With r2SCAN, we obtain for cleavage through a sheet of Y on Ir sites in the (111) plane of Ir (space group Fm-3m) (3.91 Y per nm² or 1 per 4 primitive cells of the plane, neutral cell, cut between atomic planes 2.22 Å apart, with Y in the crystal before cleaving) a net Bader charge of yttrium of 1.62 e, a closest Y-Ir contact of 2.718 angstrom and a length increase ΔL perpendicular to the sheet of 0.20 angstrom.
With RPBE, we obtain for ZnS (space group F-43m) (under uniaxial tension along [100], all other stress components relaxed) a tensile Cauchy stress σ at a strain of 1% of 0.55 GPa, a tensile Cauchy stress σ at a strain of 2.5% of 1.41 GPa, a tensile Cauchy stress σ at a strain of 5% of 2.94 GPa, a tensile Cauchy stress σ at a strain of 7.5% of 4.59 GPa, a tensile Cauchy stress σ at a strain of 10% of 6.31 GPa and a tensile Cauchy stress σ at a strain of 12.5% of 8.07 GPa.
Calculations on BN (space group P6_3/mmc) (layered hexagonal form, [10-10] tension, lateral stresses zero) with r2SCAN+rVV10 yield a transverse strain along [-12-10] at 15% tensile strain of -1.7 %, a transverse strain along [-12-10] at 17.5% tensile strain of -1.7 %, a transverse strain along [-12-10] at 20% tensile strain of -1.6 % and a transverse strain along [-12-10] at 22.5% tensile strain of -1.3 %.
With r2SCAN+rVV10, we obtain for initially bare rutile GeO2(110), after replacing 5.6 O per nm² by S (cell area 1.07 nm²) (remark: a rebuilt layer, which a real surface needn't reach; sensitive to the slab's thickness) a mean atoms-in-molecules (AIM) charge by Bader partitioning for added S with Ge coordination number 2 of -0.72 e and a mean S-Ge bond length for added S bonded to 2 Ge of 2.239 angstrom.